DFT results

rhombohedral platinum tungsten telluride (PtWTe4) (R-3m, rhombohedral)
functional: PET-OMat-S (machine-learned potential)
remark: doubtful: it includes the strain energy of another functional's geometry
formation energy per atom: -0.07 eV atom⁻¹

orthorhombic intermetallic CoPt3 (Pmmn, orthorhombic)
functional: SevenNet-l3i5 (machine-learned potential)
formation energy per atom: -0.07 eV atom⁻¹

tetragonal niobium cobalt gallium arsenide (Nb2Co2GaAs) (I-42d, tetragonal)
functional: SCAN
remark: doubtful: it includes the strain energy of another functional's geometry
formation energy per atom: -0.58 eV atom⁻¹

CuPbF6 (P-3)
functional: PBEsol
remark: doubtful
formation energy per atom: -1.72 eV atom⁻¹

tetragonal intermetallic WCoNi2 (I4/mmm, tetragonal)
functional: RPA@r2SCAN
formation energy per atom: 0.02 eV atom⁻¹

ScLiAlSn (Pmmm)
functional: SevenNet-l3i5 (machine-learned potential)
remark: doubtful: it relaxed to a cell whose proportions differ from the given one's by over 8%
formation energy per atom: -0.44 eV atom⁻¹

monoclinic strontium tin sulfide (Sr2SnS3) (C2/c, monoclinic)
functional: PBEsol
formation energy per atom: -1.62 eV atom⁻¹

orthorhombic Mg3GeS2Se2 (Cmmm, orthorhombic)
functional: HSE06
remark: doubtful: it includes the strain energy of another functional's geometry
formation energy per atom: -1.10 eV atom⁻¹

monoclinic SnFeLaSrO6 (Pc, monoclinic)
functional: r2SCAN+rVV10
remark: not the ground state
formation energy per atom: -2.68 eV atom⁻¹

Zr5S4Se6 (C2/m)
functional: rev-vdW-DF2
formation energy per atom: -1.50 eV atom⁻¹

tetragonal intermetallic Ta2Ru4CuNi (P4/mmm, tetragonal)
functional: SevenNet-0 (machine-learned potential)
formation energy per atom: -0.12 eV atom⁻¹

cubic erbium gallium oxide (Er3GaO) (Pm-3m, cubic)
functional: MACE-MPA-0 (machine-learned potential)
formation energy per atom: -1.47 eV atom⁻¹